Computed values

Pb2AuPd (space group P-3m1)
functional: GGA-PBEsol
logarithmic average phonon frequency ω_log: 6.3 meV
intrinsic London penetration depth: 38 nm
intrinsic coherence length ξ_0: 852 nm
λ⟨ω²⟩: 40 meV²

BeThLaSi3 (space group Imm2)
functional: GGA-PBEsol
logarithmic average phonon frequency ω_log: 22.9 meV
λ⟨ω²⟩: 217 meV²

PtLi2Ge (space group F-43m)
functional: GGA-PBEsol
logarithmic average phonon frequency ω_log: 11.9 meV
intrinsic London penetration depth: 33 nm
intrinsic coherence length ξ_0: 646 nm
Fermi-surface variation of the superconducting energy gap Δ: 20 %
λ⟨ω²⟩: 231 meV²

Zn2LuLa (space group Fm-3m)
functional: GGA-PBEsol
logarithmic average phonon frequency ω_log: 9.1 meV
intrinsic London penetration depth: 78 nm
intrinsic coherence length ξ_0: 30 nm
Fermi-surface variation of the superconducting energy gap Δ: 40 %
λ⟨ω²⟩: 123 meV²